Compound  Space group  Theory  Remark  Enthalpy of mixing ΔH_mix from the Pm end members TiMo2NiGe8 and TiW2NiGe8 [meV per atom]
TiMoWNiGe8  Pm, No. 6  LAK  doubtful: it includes the strain energy of another functional's geometry  -1.091